Computed values

zinc blende GaN co-doped with 16.7% Ca and 16.7% Ge on the cation sites (fully relaxed Ga₃₂Ca₈Ge₈N₄₈ supercell, one special quasi-random structure) was studied in r²SCAN+rVV10, where its ECN of N equals 3.6 and its mean N bond length equals 1.951 Å.
Within r²SCAN+rVV10, zb-Ga₀.₇₅Sc₀.₂₅N:Lu with Lu on 8.33% of cation sites (fully relaxed Ga₃₂Sc₁₂Lu₄N₄₈ supercell, one special quasi-random structure) is found to have an ECN of N of 3.9 and a mean N bond length of 1.998 Å.
Al₀.₇₅Sc₀.₂₅N in the flat-layer P6_3/mmc-type hexagonal structure (planarity imposed), 8.33% of cation sites occupied by Ga (lattice-matched in plane to wurtzite (0001), biaxially strained by -3%, one SQS supercell (Al₃₂Sc₁₂Ga₄N₄₈)) was studied in r²SCAN+rVV10, where its ECN of N equals 3.0 and its mean N bond length equals 1.805 Å.
Within r²SCAN+rVV10, Al₀.₈₃Sc₀.₁₇N in the flat-layer P6_3/mmc-type hexagonal structure (planarity imposed), 16.7% of cation sites occupied by Lu (fully relaxed Al₃₂Sc₈Lu₈N₄₈ supercell, one special quasi-random structure) is found to have an ECN of N of 4.3 and a mean N bond length of 2.021 Å.
wurtzite Al₀.₇₅Sc₀.₂₅N co-doped with Si on 4.17% of cation sites and C on 4.17% of anion sites (fully relaxed Al₃₄Sc₁₂Si₂C₂N₄₆ supercell, one special quasi-random structure) was studied in r²SCAN+rVV10, where its ECN of N equals 3.8, its mean N bond length equals 1.927 Å, its ECN of C equals 3.9 and its mean C bond length equals 1.925 Å.
Within r²SCAN+rVV10, zb-Al₀.₇₅Sc₀.₂₅N:B with B on 2.08% of cation sites (fully relaxed Al₃₅Sc₁₂BN₄₈ supercell, one special quasi-random structure) is found to have an ECN of N of 3.8 and a mean N bond length of 1.920 Å.
Within r²SCAN+rVV10, Al₀.₇₅Sc₀.₂₅N in the NaCl (B1) structure containing 4.17% yttrium on the metal sites (fully relaxed Al₃₄Sc₁₂Y₂N₄₈ supercell, one special quasi-random structure) is found to have an ECN of N of 5.8 and a mean N bond length of 2.094 Å.
layered hexagonal GaN alloyed with Zn and Hf (12.5% and 12.5% of the cation sublattice, respectively), flat layers imposed (fully relaxed Ga₃₆Zn₆Hf₆N₄₈ supercell, one special quasi-random structure) was studied in r²SCAN+rVV10, where its ECN of N equals 3.7 and its mean N bond length equals 1.976 Å.
wurtzite AlN with Zn on 16.7% of the cation sites and Hf on 16.7% of the cation sites ((0001) film at 0% biaxial strain, one quasi-random Al32Zn8Hf8N48 cell) was studied in r²SCAN+rVV10, where its ECN of N equals 3.8 and its mean N bond length equals 1.935 Å.
layered hexagonal (held flat) GaN with Zn on 25% of the cation sites and Ti on 25% of the cation sites (stress-free, one quasi-random Ga24Zn12Ti12N48 cell) was studied in r²SCAN+rVV10, where its ECN of N equals 4.0 and its mean N bond length equals 1.985 Å.
Within r²SCAN+rVV10, rock-salt AlN co-doped with 4.17 at.% Ca and 2.08 at.% V (cation basis) (fully relaxed Al₄₅Ca₂VN₄₈ supercell, one special quasi-random structure) is found to have an ECN of N of 5.8 and a mean N bond length of 2.030 Å.
Within r²SCAN+rVV10, Al₀.₇₅Sc₀.₂₅N in the NaCl (B1) structure containing 4.17% lanthanum on the metal sites (fully relaxed Al₃₄Sc₁₂La₂N₄₈ supercell, one special quasi-random structure) is found to have an ECN of N of 5.4 and a mean N bond length of 2.087 Å.
polar orthorhombic Hf₀.₅Zr₀.₅O₂ (Pca2₁) with N on 3.12% of anion sites, charge-compensated by vacancies on 1.56% of O sites ((001) film, in-plane biaxial strain 0%, a single quasi-random Hf₁₆Zr₁₆O₆₁N₂ configuration) was studied in r²SCAN+rVV10, where its ECN of N equals 3.8 and its mean N bond length equals 2.131 Å.
Within r²SCAN+rVV10, Ta/N co-substituted tetragonal HfO₂ of space group P42/nmc, with Ta on 3.12% of cation sites and N on 1.56% of anion sites (fully relaxed Hf₃₁TaO₆₃N supercell, one special quasi-random structure) (remark: the tetragonal cell is distorted, and is tetragonal only on average) is found to have an ECN of N of 3.2 and a mean N bond length of 2.066 Å.
rock-salt GaN co-doped with 8.33 at.% Zn and 8.33 at.% Hf (cation basis) (fully relaxed Ga₄₀Zn₄Hf₄N₄₈ supercell, one special quasi-random structure) was studied in r²SCAN+rVV10, where its ECN of N equals 5.9 and its mean N bond length equals 2.123 Å.
layered hexagonal (held flat) Al0.75Sc0.25N with Zn on 18.8% of the cation sites and compensating vacancies on 6.25% of the N sites (stress-free, one quasi-random Al27Sc12Zn9N45 cell) was studied in r²SCAN+rVV10, where its ECN of N equals 4.4 and its mean N bond length equals 1.998 Å.
magnesium- and tin-codoped wurtzite GaN, with 25% and 25% of cation sites occupied, respectively (fully relaxed Ga₂₄Mg₁₂Sn₁₂N₄₈ supercell, one special quasi-random structure) was studied in r²SCAN+rVV10, where its ECN of N equals 3.9 and its mean N bond length equals 2.005 Å.
Within r²SCAN+rVV10, a zb-Al₀.₆₇Sc₀.₃₃N supercell with Mg substituted at 12.5% of the cation positions and 4.17% of the N positions emptied to compensate (fully relaxed Al₂₆Sc₁₆Mg₆N₄₆ supercell, one special quasi-random structure) is found to have an ECN of N of 3.7 and a mean N bond length of 1.957 Å.
Within r²SCAN+rVV10, Ga₀.₇₅Sc₀.₂₅N in the flat-layer P6_3/mmc-type hexagonal structure (planarity imposed), 16.7% of cation sites occupied by Gd (fully relaxed Ga₂₈Sc₁₂Gd₈N₄₈ supercell, one special quasi-random structure) is found to have an ECN of N of 3.9 and a mean N bond length of 2.062 Å.
Al₀.₇₅Sc₀.₂₅N in the NaCl (B1) structure containing 8.33% indium on the metal sites (fully relaxed Al₃₂Sc₁₂In₄N₄₈ supercell, one special quasi-random structure) was studied in r²SCAN+rVV10, where its ECN of N equals 5.7 and its mean N bond length equals 2.099 Å.
calcium- and hafnium-codoped wurtzite AlN, with 8.33% and 8.33% of cation sites occupied, respectively ((0001) film, in-plane biaxial strain +1%, a single quasi-random Al₄₀Ca₄Hf₄N₄₈ configuration) was studied in r²SCAN+rVV10, where its ECN of N equals 3.7 and its mean N bond length equals 1.926 Å.
layered hexagonal AlN alloyed with Zn and Zr (8.33% and 8.33% of the cation sublattice, respectively), flat layers imposed (fully relaxed Al₄₀Zn₄Zr₄N₄₈ supercell, one special quasi-random structure) was studied in r²SCAN+rVV10, where its ECN of N equals 4.4 and its mean N bond length equals 1.966 Å.
rock salt GaN with Zn on 25% of the cation sites and Si on 25% of the cation sites (stress-free, one quasi-random Ga24Zn12Si12N48 cell) was studied in r²SCAN+rVV10, where its ECN of N equals 5.0 and its mean N bond length equals 2.028 Å.
Within r²SCAN+rVV10, rock-salt GaN co-doped with 16.7 at.% Ca and 16.7 at.% Zr (cation basis) (fully relaxed Ga₃₂Ca₈Zr₈N₄₈ supercell, one special quasi-random structure) is found to have an ECN of N of 4.1 and a mean N bond length of 2.082 Å.